DFT results

PBEsol predicts that P substituting for O (2-fold site) in wolframite-type InVO4 [P2/c] (12.5% P) has a net spin moment of the cell of 1 μB and a largest spin moment on one atom of 0.427 μB.
rVV10 gives a neutral S vacancy (site 2 of 2) in Pb4S3Se [R-3m] (32-atom supercell) a net spin moment of the cell of 0.000 μB and a largest spin moment on one atom of 0.000 μB.
r²SCAN+rVV10 gives a neutral N vacancy (3-fold site) in NaHCN2 [Pbcm] (40-atom supercell) a net spin moment of the cell of 1 μB and a largest spin moment on one atom of 0.187 μB.
r2SCAN gives a neutral N vacancy in Ca2NI [P63/mmc] (32-atom supercell) (remark: doubtful: the moment doesn't fit the electron count, so bands are partly filled on this k-mesh) a net spin moment of the cell of 0.872 μB and a largest spin moment on one atom of 0.033 μB.